First-principles data

1. WS₂ (2H polytype, P63/mmc) containing 7.7×10²⁰ Ru atoms per cm³ on 4.17% of its W lattice sites, bulk layered crystal, periodic neutral dopants, undoped r2SCAN+rVV10 lattice, site symmetry mm2, no SOC: TASK on r2SCAN+rVV10 geometries (remark: not checked against measurements; another form is close in energy, and other methods may prefer it; the valence band edge is ill-defined) theoretical mean energy of the Ru d level in the gap (above the valence band edge) 1.23 eV, theoretical bottom of the Ru d level in the gap (above the valence band edge) 1.02 eV, theoretical top of the Ru d level in the gap (above the valence band edge) 1.34 eV, filling of the Ru d level in the gap 0.0 %, share on Ru of the Ru d level in the gap 35 %